tetragonal MnPd14Ag (P4/mmm, no. 123), neutral antisite Ag on the Pd sublattice (AgPd) (site 2 of 5), 32-atom cell | MS-PBEl | density of states within about 0.4 eV of the Fermi energy 1.099 states/eV per atom | spin polarisation of the electronic states near the Fermi level -9.89 % | total spin magnetic moment of the cell 15.47 μB | largest single-site spin moment (m_max) 4.157 μB
(001) orthorhombic CrSbS3 surface (Pnma, no. 62), 6.3 Å film | LDA | ionization potential 4.77 eV
trigonal HfNiAuAl (P-3m1, no. 164) | HSE06 | density of states within about 0.2 eV of the Fermi energy 0.353 states/eV per atom
SrHN (Pnma), (010) surface, 5.8 Å film | HSE06 | electron affinity χ 1.61 eV
hexagonal Zr5AgSn3 (P63/mcm, no. 193), Ga on the Sn site (GaSn), 16.7% Ga | LDA | density of states within about 0.4 eV of the Fermi energy 0.778 states/eV per atom
rhombohedral Sr4HgPb2 (R-3m, no. 166), Sc on the Sr site (ScSr) (7-fold site), 1 in 16 | MACE-MPA-0 (machine-learned potential) | energy of substitution 1.22 eV
TaAu4 (I4/mmm), Ti substituting for Ta, 1 in 5 | r2SCAN+D3(BJ) | density of states within about 0.4 eV of the Fermi energy 0.450 states/eV per atom
orthorhombic RuRh3Al4 (Pmmm, no. 47), neutral Al vacancy (VAl) (next to 6 Al, 6 Rh and 2 Ru), 32-atom cell | r2SCAN | density of states within about 0.4 eV of the Fermi energy 0.346 states/eV per atom
Sc2Ru3In (Cmmm) | PBEsol | density of states within about 0.2 eV of the Fermi energy 0.943 states/eV per atom | GH 68.97 GPa | VRH Young's modulus 181.9 GPa | Voigt-Reuss-Hill Poisson ratio ν_VRH 0.319 | polycrystalline longitudinal elastic wave velocity vl 5.424 km s⁻¹ | polycrystalline transverse sound velocity 2.798 km s⁻¹
(110) cubic PdCu2Al surface (F-43m, no. 216), 8.3 Å film | TM (remark: doubtful) | density of states within about 0.2 eV of the Fermi energy 0.301 states/eV per atom
triclinic Mg5HfAu6 (P-1, no. 2), neutral Mg vacancy (VMg) (site 3 of 3), 24-atom cell, from the pure elements | BEEF-vdW | energy of formation 1.58 eV
(10-10) rhombohedral BaRhPt2Ga4 surface (R-3m, no. 166), 6.1 Å film | BEEF-vdW | vacuum work function 3.97 eV
(10-10) hexagonal Y6RuSb2 surface (P-62m, no. 189), 7.0 Å film | r2SCAN | γ_surf 0.91 J m⁻²
Hf2ZrN (Cmmm), (100) surface, 7.2 Å film | SevenNet-l3i5 (machine-learned potential) | γ_surf 0.84 J m⁻²
Co2Ag2Cu (R3m) | SevenNet-l3i5 (machine-learned potential) (remark: without LO-TO splitting) | highest Γ-point phonon frequency 290 cm^-1
Zr6Ru2PtSi6 (Immm) | PET-OMAD-S (machine-learned potential) | formation energy from the elements -1.01 eV atom⁻¹